Simulation summary

We ran r²SCAN on Heusler TiNi₂Al and found that its 589 nm reflectivity is 47.20 %, its index of refraction at 589 nm is 3.982, its extinction coefficient at 589 nm is 2.313, its index of refraction at 193 nm is 1.465 and its extinction coefficient at 193 nm is 1.962.

We ran PBEsol on Cs₂AgCuBr₆ [No. 139] and found that its 589 nm reflectivity is 15.55 %, its index of refraction at 589 nm is 1.289, its extinction coefficient at 589 nm is 0.931, its index of refraction at 193 nm is 2.241 and its extinction coefficient at 193 nm is 0.700.

When substitutional iodine on the chlorine site (site 1 of 2) in Cs₂NiBrCl₅ [No. 107] (dopant: I, 20%) is calculated with r²SCAN (remark: doubtful), the 589 nm reflectivity is 19.61 %, the index of refraction at 589 nm is 1.648 and the extinction coefficient at 589 nm is 1.090.

When Cl substituting for N in BN [F-43m] (1 in 16) is calculated with r²SCAN, the 589 nm reflectivity is 22.46 %, the index of refraction at 589 nm is 1.752, the extinction coefficient at 589 nm is 1.210, the index of refraction at 193 nm is 2.293 and the extinction coefficient at 193 nm is 0.117.

We ran HSE06 on Sr₄SnS₅ [No. 87] (remark: doubtful) and found that its 589 nm reflectivity is 30.24 %, its index of refraction at 589 nm is 3.429 and its extinction coefficient at 589 nm is 0.216.

We ran PBEsol on La₂Pd₇PtAl₆ [No. 6] and found that its 589 nm reflectivity is 60.70 %, its index of refraction at 589 nm is 1.434, its extinction coefficient at 589 nm is 2.945, its index of refraction at 193 nm is 1.514 and its extinction coefficient at 193 nm is 1.637.

We ran PBEsol on HfCo2Ni2Ga3 [P-4m2] and found that its 589 nm reflectivity is 48.56 %, its index of refraction at 589 nm is 3.412, its extinction coefficient at 589 nm is 2.658, its index of refraction at 193 nm is 1.725 and its extinction coefficient at 193 nm is 2.367.

We ran PBEsol on Ba₃SrSnS₅ [No. 8] (remark: doubtful) and found that its 589 nm reflectivity is 18.75 %, its index of refraction at 589 nm is 2.527 and its extinction coefficient at 589 nm is 0.021.

We ran PBEsol on ordered Mg₁.₇₅Cd₀.₂₅Si [No. 215] and found that its 589 nm reflectivity is 56.77 %, its index of refraction at 589 nm is 6.663, its extinction coefficient at 589 nm is 1.712, its index of refraction at 193 nm is 0.347 and its extinction coefficient at 193 nm is 2.028.

We ran r²SCAN on NiAl₆ [No. 148] and found that its 589 nm reflectivity is 72.49 %, its index of refraction at 589 nm is 2.891, its extinction coefficient at 589 nm is 5.186, its index of refraction at 193 nm is 0.446 and its extinction coefficient at 193 nm is 2.453.

We ran r²SCAN on Hf₃MoC₃N [No. 38] and found that its 589 nm reflectivity is 44.08 %, its index of refraction at 589 nm is 2.635, its extinction coefficient at 589 nm is 2.374, its index of refraction at 193 nm is 2.194 and its extinction coefficient at 193 nm is 2.023.

We ran r²SCAN on CoMn [No. 221] and found that its 589 nm reflectivity is 44.21 %, its index of refraction at 589 nm is 3.914, its extinction coefficient at 589 nm is 1.978, its index of refraction at 193 nm is 0.876 and its extinction coefficient at 193 nm is 2.059.

We ran AK13 on substitutional cobalt (site 1 of 2) in graphite (carbon) [No. 194] (dopant: Co, 2.08%) (remark: doubtful: the moment doesn't fit the electron count, so bands are partly filled on this k-mesh) and found that its 589 nm reflectivity is 27.71 %, its index of refraction at 589 nm is 2.615, its extinction coefficient at 589 nm is 1.185, its index of refraction at 193 nm is 0.677 and its extinction coefficient at 193 nm is 0.764.

When Na₆AsPS₈ [No. 6] is calculated with HSE06, the 589 nm reflectivity is 9.701 %, the index of refraction at 589 nm is 1.905, the extinction coefficient at 589 nm is 0.000, the index of refraction at 193 nm is 2.060 and the extinction coefficient at 193 nm is 0.931.

We ran r²SCAN on Hf₂Co₇NiGa₆ [No. 42] and found that its 589 nm reflectivity is 50.57 %, its index of refraction at 589 nm is 3.493, its extinction coefficient at 589 nm is 2.842, its index of refraction at 193 nm is 2.009 and its extinction coefficient at 193 nm is 2.184.

We ran MN12-L on Ta (tantalum metal) [No. 229] and found that its 589 nm reflectivity is 43.85 %, its index of refraction at 589 nm is 1.781, its extinction coefficient at 589 nm is 2.226, its index of refraction at 193 nm is 1.222 and its extinction coefficient at 193 nm is 3.401. As measured, Ta (Im-3m) has a refractive index of 2.05 (at 579 nm).

We ran PBEsol on Zr₃Ir₂PdAl₃ [No. 189] and found that its 589 nm reflectivity is 59.75 %, its index of refraction at 589 nm is 3.738, its extinction coefficient at 589 nm is 3.834, its index of refraction at 193 nm is 1.292 and its extinction coefficient at 193 nm is 2.195.

When ordered In₀.₂Ga₀.₈Sb [No. 44] is calculated with PBEsol, the 589 nm reflectivity is 44.36 %, the index of refraction at 193 nm is 0.676 and the extinction coefficient at 193 nm is 2.147.

We ran rev-vdW-DF2 on MoVPt₂Se₈ [No. 3] (remark: doubtful) and found that its 589 nm reflectivity is 46.90 %, its index of refraction at 589 nm is 3.917, its extinction coefficient at 589 nm is 2.308, its index of refraction at 193 nm is 1.568 and its extinction coefficient at 193 nm is 1.688.

We ran PBEsol on In₆GaBi [No. 123] and found that its 589 nm reflectivity is 85.72 %, its index of refraction at 589 nm is 1.568, its extinction coefficient at 589 nm is 6.109, its index of refraction at 193 nm is 0.138 and its extinction coefficient at 193 nm is 1.931.

We ran r²SCAN on MgCdTe2 [P4/mmm] and found that its 589 nm reflectivity is 33.11 %, its index of refraction at 589 nm is 3.674 and its extinction coefficient at 589 nm is 0.350.

When Ti₂NbSi₂ [No. 127] is calculated with revTPSS, the 589 nm reflectivity is 51.56 %, the index of refraction at 589 nm is 3.565, the extinction coefficient at 589 nm is 2.932, the index of refraction at 193 nm is 1.884 and the extinction coefficient at 193 nm is 2.493.

When ordered Zr₀.₅Ti₀.₅NH [No. 99] is calculated with LAK, the 589 nm reflectivity is 31.93 %, the index of refraction at 589 nm is 3.521, the extinction coefficient at 589 nm is 0.501, the index of refraction at 193 nm is 2.486 and the extinction coefficient at 193 nm is 1.386.

We ran PBEsol on ordered Sn₀.₂₅Ge₀.₇₅Se₀.₇₅Te₀.₁₂₅S₀.₁₂₅ [No. 44] and found that its 589 nm reflectivity is 71.75 %, its index of refraction at 589 nm is 4.421, its extinction coefficient at 589 nm is 5.763, its index of refraction at 193 nm is 1.266 and its extinction coefficient at 193 nm is 1.910.